Calculated properties

Formula  System  Functional  Remark  Shift of the vacuum level from the unmodified surface (against the potential deep in the slab) [eV]
TiO$_{2}$(110) (rutile, initially clean) + 7.8 HBr(ads) per nm²  cell area 1.15 nm²  r2SCAN+rVV10  sensitive to the slab's thickness  1.13
H-covered Si(111) at 7.8 H atoms/nm², starting from the clean (2×2) reconstruction with adatoms and rest atoms  cell area 1.53 nm²  r2SCAN+rVV10  a rebuilt layer, which a real surface needn't reach; this method missed its lab check on level shifts  -0.30
structurally rearranged, initially clean (001) face of monoclinic HfO$_{2}$ that has adsorbed 0.9 HCl molecules per square nanometer  cell area 1.05 nm²  r2SCAN+rVV10  -  -0.29
AlN(0001), with NH2 on three in four of the top Al atoms and NH3 on the rest, after replacing 1.0 NH2 per nm² by Cl  1.00 nm² cell  HSE06//r2SCAN+rVV10  the polar slab has an unscreened field  0.54
Si0.5Ge0.5(100)-(2×1), with one H on each dimer atom, after replacing 4.9 H per nm² by F  1.23 nm² cell  r2SCAN+rVV10  a rebuilt layer, which a real surface needn't reach; one random arrangement of the alloy; this method missed its lab check on level shifts  0.86
HF-dosed SiO$_{2}$ (0001) surface (α-quartz, initially 9.7 geminal Si-OH per nm²) after adsorption of 4.2 HF per nm²  cell area 1.44 nm²  r2SCAN+rVV10  a rebuilt layer, which a real surface needn't reach  -0.49
hydroxylated rutile SnO2(110), with 4.7 terminal OH and 4.7 bridging OH per nm², after replacing 4.7 OH per nm² by Cl  cell area 1.29 nm²  RPBE//r2SCAN+rVV10  sensitive to the slab's thickness  0.82
initially bare monoclinic ZrO$_{2}$ (-111) surface after exchanging 0.8 O nm⁻² for 2 Cl apiece  cell area 1.33 nm²  rev-vdW-DF2//r2SCAN+rVV10  -  0.36
otherwise bare In$_{2}$O$_{3}$(111) slab in the bixbyite structure carrying 1.7 adsorbed HF per nm²  cell area 1.78 nm²  r2SCAN+rVV10  -  -0.34
initially bare diamond(100), with symmetric dimers (2×1), after adsorbing 2.0 H per nm²  1.01 nm² cell  HSE06//r2SCAN+rVV10  r2SCAN+rVV10 missed its lab check on level shifts; r2SCAN+rVV10's magnetism here may be an artefact  -0.39
restructured bare (0001)-oriented beta-Si$_{3}$N$_{4}$ surface after exchanging 2.7 × 10¹⁴ N atoms/cm² for 3 Cl apiece  cell area 1.50 nm²  r2SCAN+rVV10  a rebuilt layer, which a real surface needn't reach  0.12
hydroxylated α-Al$_{2}$O$_{3}$(0001) with 15.3 bridge-bonded OH per nm², in which 15.3 OH per nm² have been substituted by Cl  cell area 1.37 nm²  RPBE//r2SCAN+rVV10  a rebuilt layer, which a real surface needn't reach  2.47